Calculated properties

DFT (r2SCAN) predicts that Ni2BaGe [Pmmn, orthorhombic] has a density of 6.63 g/cm^3, a decomposition energy (negative if stable) of 19 meV atom⁻¹, a cohesion energy of 4.20 eV atom⁻¹ and a density of states at the Fermi level of 0.45 per eV per atom.